{"compound": "R3c BiFeO3(11-20)/P-4m2 Ga2AsP(100) [zincblende (110)]", "method": "r²SCAN+rVV10 with HSE06 band edges", "ΔEv (BiFeO3 relative to Ga2AsP) [eV]": -2.09, "ΔEc (BiFeO3 relative to Ga2AsP) [eV]": -0.466}